DFT results

crystal & case & functional & remark & maximum energy along the proposed reaction path, relative to the adsorbed reactant [eV] & barrier along the proposed path, relative to the gas-phase reactant [eV] \\
\hline
surface reaction Al(CH$_3$)$_3$_ads → Al(CH$_3$)$_2$_ads + CH$_3$_ads on Mo(110) with a F precoverage of 7.1 × 10¹⁴ atoms/cm² & A = 1.12 nm² & r2SCAN+rVV10//rev-vdW-DF2 & the same calculation in rev-vdW-DF2 missed its lab check on clean surfaces' barriers; the layer rearranges into a higher form than its reference, and a lower one may exist; no saddle, as the path falls straight to the products & 0.01 & -2.01 \\